Computed values

a free-standing (001) film of 6 cation layers cut from polar orthorhombic (Pca21) HfO2, polar axis c, with 4 H2O taken up on each face per 26 Å² cell, faces named by its polarization as cut by r²SCAN on r²SCAN+rVV10 geometries (remark: not checked against measurements; the film left that phase as it relaxed, and what it became depends on the search; some molecules are loosely bound and turn easily; sensitive to the arrangement of H) → vacuum level at the polarization's positive face minus that at its negative face -1.55 eV
a free-standing (011) film of 8 cation layers cut from polar orthorhombic (Pca21) ZrO2, polar axis c, with 1 × (O replaced by NH) on each face per 38 Å² cell by PBEsol on r²SCAN+rVV10 geometries (remark: not checked against measurements; it may have no barrier to the lower form; sensitive to the arrangement of H; only metastable) → vacuum level at the polarization's positive face minus that at its negative face -0.98 eV
substrate-free Hf₀.₅Zr₀.₅O₂ film with a thickness of 6 cation layers, cut parallel to the (100) plane of the polar Pca21 crystal, polar c axis, layer-by-layer Hf/Zr ordering, 2 adsorbed NH₃ per face per 26 Å² surface unit cell by PBEsol on r²SCAN+rVV10 geometries (remark: not checked against measurements; sensitive to the arrangement of H) → vacuum level at the polarization's positive face minus that at its negative face -0.29 eV